First-principles data

Compound, Symmetry, Case, Theory, Limiting barrier from InP by HSE06 [eV], Barrier for holes from InP by HSE06 at the most stable face [eV], Barrier for electrons from InP by HSE06 at the most stable face [eV]
Li6MgTe4, R-3m, (01-15) surface, "band alignment (HSE06, as a correction to r2SCAN+rVV10)", -0.77, -0.77, 2.27